Calculated properties

At the r2SCAN + T-matrix and Boltzmann transport level, Cr on the In site in cubic indium monoarsenide (space group F-43m, #216) (q = +1, S = 2/2, without phonon–carrier scattering, n_def = 1×10²⁰ cm⁻³) (remark: this method missed its lab check on dopants that give free carriers; the defect's scattering is probably a little low; leaves out scattering by the defect's spin or reorientation; the host's gap nearly or wholly closes in this functional) shows a phononic thermal conductivity kph at 200 K of 23.1 W/mK, a phononic thermal conductivity kph at 400 K of 12.4 W/mK and a phononic thermal conductivity kph at 600 K of 8.15 W/mK.
According to r2SCAN + T-matrix and Boltzmann transport, P on Se's site in zinc-blende ZnSe (space group F-43m) (charge -1, no free-carrier scattering, 1e20 defects/cm³) (remark: this method missed its lab check on dopants that give free carriers; the defect's scattering is probably a little low) has a phononic thermal conductivity kph at 200 K of 24.7 W/mK, a phononic thermal conductivity kph at 400 K of 11.8 W/mK and a phononic thermal conductivity kph at 600 K of 7.46 W/mK.
At the r2SCAN + T-matrix and Boltzmann transport level, B on the In site in IGZO (space group R3m, #160) (ordered model, defect charge +3, 1 unpaired electron, B relaxed off-centre, carriers not scattering phonons, 1·10²⁰ defects/cm³, direction-averaged value) (remark: this method missed its lab check on dopants that give free carriers; the defect's scattering is probably a little low; leaves out scattering by the defect's spin or reorientation; the real, disordered material conducts heat much less well) shows a phononic thermal conductivity kph at 200 K of 21.3 W/mK, a phononic thermal conductivity kph at 400 K of 11.5 W/mK and a phononic thermal conductivity kph at 600 K of 7.98 W/mK.
According to PBEsol (partly with r2SCAN force constants) + T-matrix and Boltzmann transport, Si on the In site in wurtzite indium mononitride (space group P63mc, #186) (defect charge +1, conc. 1E20 cm-3, w/o free-carrier scattering, directional avg.) (remark: the same calculation in r2SCAN missed its lab check on dopants that give free carriers; the defect's scattering is probably a little low; the host's gap nearly or wholly closes in this functional) has a phononic thermal conductivity kph at 200 K of 85.0 W/mK, a phononic thermal conductivity kph at 400 K of 44.9 W/mK and a phononic thermal conductivity kph at 600 K of 30.8 W/mK.
At the PBEsol (partly with r2SCAN force constants) + T-matrix and Boltzmann transport level, Co on the C site in zinc-blende carborundum (spin-1/2 defects of charge +2 at 1×10²⁰ cm⁻³, off-site Co in a vacancy-interstitial-type geometry, free-carrier scattering omitted) (remark: the same calculation in r2SCAN missed its lab check on dopants that give free carriers; the defect's scattering is probably a little low; leaves out scattering by the defect's spin or reorientation; may not be converged in the phonon mesh; from a small supercell, whose images affect the defect strongly; the force constants are rough; sensitive to a small gap between the defect's levels) shows a phononic thermal conductivity kph at 200 K of 206 W/mK, a phononic thermal conductivity kph at 400 K of 122 W/mK and a phononic thermal conductivity kph at 600 K of 90.1 W/mK.
At the PBEsol (partly with r2SCAN force constants) + T-matrix and Boltzmann transport level, Cr on the Ga site in beta-gallia (space group C2/m, #12) (octahedrally coordinated Ga site, +1 charge state, spin with 2 unpaired electrons, without carrier scattering, 1e20 cm⁻³ defects, averaged over crystal directions) (remark: the same calculation in r2SCAN missed its lab check on dopants that give free carriers; the defect's scattering is probably a little low; leaves out scattering by the defect's spin or reorientation; the change in the bonds probably reaches beyond the atoms calculated; sensitive to a small gap between the defect's levels) shows a phononic thermal conductivity kph at 200 K of 24.1 W/mK, a phononic thermal conductivity kph at 400 K of 11.3 W/mK and a phononic thermal conductivity kph at 600 K of 7.46 W/mK.
At the HSE06 (partly with r2SCAN force constants) + T-matrix and Boltzmann transport level, Cr on Sn's site in rutile SnO2 (space group P42/mnm) (neutral, 2 unpaired electrons, 1e20 defects/cm³, averaged over directions) (remark: the same calculation in r2SCAN missed its lab check; leaves out scattering by the defect's spin or reorientation) shows a phononic thermal conductivity kph at 200 K of 62.4 W/mK, a phononic thermal conductivity kph at 400 K of 29.6 W/mK and a phononic thermal conductivity kph at 600 K of 19.4 W/mK.
At the PBEsol (partly with r2SCAN force constants) + T-matrix and Boltzmann transport level, Rh on the Si site in beta-trisilicon tetranitride (defect charge +1, conc. 1E20 cm-3, w/o free-carrier scattering, directional avg.) (remark: the same calculation in r2SCAN missed its lab check on dopants that give free carriers; the defect's scattering is probably a little low; may not be converged in the phonon mesh; this method makes the pure crystal's conductivity far too high) shows a phononic thermal conductivity kph at 200 K of 67.3 W/mK, a phononic thermal conductivity kph at 400 K of 43.3 W/mK and a phononic thermal conductivity kph at 600 K of 32.7 W/mK.